First-principles data

PBEsol ΔSCF on r2SCAN+rVV10 geometries predicts that a surface O atom (bonded to H and 2 Hf; accepting an H bond from O; 0.2 Å below the adsorbate-free surface's top heavy atom) beside reacted HCl (split into Cl (on Hf) and H (on O)) on surface-hydroxylated m-HfO₂(001) (7.6 OH_br/nm²) (coverage 0.95 per nm²) (remark: its lab check passed, but had no case like this; other products may be lower) has a core-level O 1s binding energy (from the vacuum level of the adsorbate-free surface, calibrated to one measured line) of 537.04 eV and a core-level O 1s binding-energy shift (relative to the substrate's own line) of 1.63 eV.
PBEsol ΔSCF on r2SCAN+rVV10 geometries gives a surface O atom (bonded to H and Si, and to V of the adsorbate; level with the adsorbate-free surface's top heavy atom) beside the adsorbed product of the step O-VO(OiPr)2* + H → O-VO(OiPr)* + iPrOH (earlier: VO(OiPr)3 binds at O-H and loses OiPr as iPrOH) on low-cristobalite SiO₂ (101) facet terminated by single silanols at 4.9/nm² (coverage 0.61 per nm²) (remark: its lab check passed, but had no case like this; the product may have lower forms) a core-level O 1s binding energy (from the vacuum level of the adsorbate-free surface, calibrated to one measured line) of 539.61 eV and a core-level O 1s binding-energy shift (relative to the substrate's own line) of 1.67 eV.